First-principles data

Calculations on ordered In0.25Ga0.75As0.125Sb0.875 (Cm, No. 8) with r2SCAN+rVV10 yield a theoretical energy gap between occupied and unoccupied states of 0.000 eV.
With SOGGA11, we obtain for Ir substituting for Sn in kesterite-type CZTSe (dopant: Ir, 20%) a theoretical energy gap between occupied and unoccupied states of 0.000 eV.
Calculations on P substituting for Se (site 3 of 5) in Cd6Se5Te (Pm) (1 in 10) with DFT (r2SCAN) yield a theoretical energy gap between occupied and unoccupied states of 0.000 eV.
Calculations on Pu substituting for U in UH2O4 (Cmce) (1 in 8) with hybrid DFT (HSE06) yield a theoretical energy gap between occupied and unoccupied states of 2.853 eV, a cell spin magnetic moment of 2 μB and a highest spin magnetic moment among all atomic sites of 1.691 μB.
With hybrid DFT (HSE06), we obtain for a neutral Ga vacancy (site 4 of 7) in Ga7NP2As4 (P1) (28-atom cell) a theoretical energy gap between occupied and unoccupied states of 0.000 eV.
With r2SCAN+rVV10, we obtain for Sn substituting for Mg in CaTi2O4-type magnesium aluminate (1 out of 6) a theoretical energy gap between occupied and unoccupied states of 2.969 eV.
With DD-r2SCANH, we obtain for the neutral O vacancy (3-fold site) in magnesium oxalate (MgC2O4) (P2_1/c, No. 14) (28 atoms per supercell) a theoretical energy gap between occupied and unoccupied states of 5.055 eV.
Calculations on substitutional Cl (site 1 of 2) in graphite (carbon) (P6_3/mmc, No. 194) (1 out of 48) with hybrid DFT (HSE06) yield a theoretical energy gap between occupied and unoccupied states of 0.000 eV.